First-principles data

Within PBEsol, KSiO2H (Cmcm) is found to have a computed band gap of 4.39 eV. Ni4S (P-42_1c) was studied in HISS, where its computed band gap equals 0.00 eV. MnB4 (manganese tetraboride) (Immm) was studied in OFR2, where its computed band gap equals 0.00 eV. Mg2Ga2S5 (P-3m1) ((0001) plane strained biaxially by +2%) was studied in sX-LDA, where its computed band gap equals 1.82 eV.